DFT results

Ti3Nb2Ru5 in P2/m, (110) surface, 5.6 Å film; DFT (PBEsol); E_vac − EF: 3.89 eV
Rb4PtAs2 in #166; hybrid DFT (HSE06); mean density of states in a window of roughly ±0.2 eV centred on EF: 0.766 states/eV per atom
Pt8Ni in #139; r2SCAN+rVV10; volume: 14.7 Å³/atom
Ni2AuIn in #123, neutral indium-on-gold antisite, 32-atom cell, from the pure elements; rMS-RPBEl (remark: doubtful: it includes the strain energy of another functional's geometry); defect formation enthalpy ΔHf: 0.25 eV